According to rev-vdW-DF2, atomic P adsorbed on Al/Ir-terminated IrAl(110) has a net Bader charge of the adsorbate of -0.07 e, a ΔΦ upon adsorption (1 adsorbate per 1.02 nm²) of -0.06 eV and a highest unscaled harmonic adsorbate frequency ω_max of 365 1/cm.

According to r²SCAN, an In atom (with a share of the trapped electrons; neighbours O at 2.09, 2.26 and 2.32 Å; nearest metal Zn at 2.60 Å; 3.84 Å from the defect) at interstitial H (charge -1; as a hydroxyl; nearest metals Ga at 2.4 Å, Zn at 2.5 Å, In at 2.6 Å, Zn at 2.7 Å and Ga at 3.1 Å) in amorphous multicomponent oxide with In, Ga and Zn cations in a mole ratio of 2:1:1 (remark: a learned potential made the glass; metals trap two of the electrons, and in HSE06 such forms are almost never as stable as charge +1; includes a lasting rearrangement of the glass) has an additional s electron count in the atom's sphere compared with its defect-free value of 0.18.

At the r²SCAN level, As at the O position in α-Al2O3 shows a Bader charge of the As atom in charge state +5 of 1.69 e, a Bader charge of the As atom in charge state +3 of 0.38 e, a Bader charge of the As atom in charge state +1 of -0.96 e, a Bader charge of the As atom in charge state 0 of -1.59 e and a Bader charge of the As atom in charge state -1 of -2.23 e.

At the a mean-field microkinetic model on rev-vdW-DF2 (worse than guessing on published processes) level, thermally driven ALD of Rh on Rh(111) with rhodium 2,4-pentanedionate, Rh(C5H7O2)3, followed by N2O (doses: 10 Pa for 2 s then 100 Pa for 10 s, with 5 s purges, acac: acetylacetonate) (remark: this model missed its lab check; the model has no sink for the precursor's carbon, so any that stays limits growth; rests on which adsorbates are assumed to crowd each other; the precursor may go on decomposing, so the real window may end far lower; the film may be impure) shows a lower limit of the ALD temperature window (scanned from 50 to 400 °C) of 275 °C.